Compound	Space group	Case	Method	Remark	Result	measured
ordered Ga0.5Al0.5N(11-20) surface	R3m	film thickness 7.8 Å	HSEsol	-	calculated direct gap E_g,dir 3.146 eV	-
MgBrI	P3m1	free-standing 2D crystal, 1 monolayer	r2SCAN	-	EA 2.2 eV	-
CuZnSSe	P3m1	-	PET-OMat-S (machine-learned potential)	-	mean atomic volume 20 Å³ per atom	-
ZrO2 (zirconium oxide)	Pca21	(0 1 0) facet, film thickness 5.1 Å	PBE	-	surface energy γ 1.4 J m⁻²	ZrO2 (amorphous): mean surface energy 0.7 J/m² (surface enthalpy, derived from experimental data)
MgZnTe2	R3m	(11-20) surface, 8.8 Å film	PBEsol	-	valence band maximum below the vacuum level 5.5 eV	-
Ta3Si2Ge4	C2	-	PBE	-	D(E) averaged from about 0.4 eV below to about 0.4 eV above E_F 0.310 states/eV per atom	-
ordered In0.5Ga0.5Se	Cm	free-standing 2D crystal, 2-layer	PBE+D3(BJ)	-	nearest-neighbor distance averaged over all atoms 2.531 Å; thickness t measured between outermost atomic centres 13.48 Å; mean layer spacing 8.166 Å	-
ordered Hf0.5Zr0.5N(1 1 0) surface	P4/mmm	film thickness 4.5 Å	PW91	-	E_vac − E_F 2.8 eV	-
GaAs (gallium monoarsenide)	P-3m1	-	rev-vdW-DF2	-	D(E) averaged from about 0.4 eV below to about 0.4 eV above E_F 0.483 states/eV per atom	-
Ta3Al5	Pmmm	neutral vacancy on the Ta sublattice (VTa) (next to 10 Al and 2 Ta), 32-atom host supercell	PBEsol	-	D(E) averaged from about 0.4 eV below to about 0.4 eV above E_F 0.458 states/eV per atom	-
K4Ag2SbBi	Amm2	-	LDA	-	electron effective mass m* 0.19 mₑ	-
Mg2OsH6(1 1 1) surface	Fm-3m	film thickness 7.6 Å	HSE06@PBE	-	calculated E_gap 4.5 eV	-
In3Al2GaN6	Cm	S replacing N (SN) (site 4 of 4), on 1 of 24 sublattice sites	PBE+D3(BJ)	doubtful: it includes the strain energy of another functional's geometry	substitution energy 1.1 eV	-
CaBe2Ge2	P4/nmm	-	PBE	-	lattice parameter a 4.034 Å; lattice constant c 9.862 Å	a = 4.02, c = 9.92 Å (CaBe2Ge2 type, X-ray diffraction)
SnGe2N4	P21/m	-	PBEsol	-	mean atomic volume 14 Å³ per atom	-
GaAlNSb	P2221	-	PBEsol	-	formation enthalpy -0.1 eV per atom	-
AuAg(11-20) surface	R-3m	film thickness 5.9 Å	PBE+rVV10L	-	E_vac − E_F 4.6 eV	-
ZrWN2O2(0 1 0) surface	Pc	film thickness 10.2 Å	PBE	-	valence band maximum below the vacuum level 7.1 eV	-
CuCr2S4 (copper thiochromite)	I41/amd	Co replacing Cr (CoCr), on 1 of 8 sublattice sites	PBEsol	-	substitution energy 0.7 eV	-
ScGe2NbO8	I-4m2	-	PBEsol	-	static relative permittivity 19	-
BiSb3Se2Te4	-	neutral Sb on the Se site (SbSe) (next to 1 Bi and 5 Sb) in a sheet, 20-atom host supercell	revPBE	doubtful	total magnetic moment per cell 0.333 μB; largest local spin magnetic moment μ_spin 0.119 μB	-
Sc3C2F	P-3m1	(11-20) surface, 8.3 Å film	PBEsol	-	surface energy γ 2.2 J m⁻²	-
LiAgI2O6	P3	-	PBE	-	calculated E_gap 2.1 eV	-
CaAl2Si2(11-20) surface	P-3m1	film thickness 6.2 Å	LDA	-	D(E) averaged from about 0.2 eV below to about 0.2 eV above E_F 0.294 states/eV per atom	-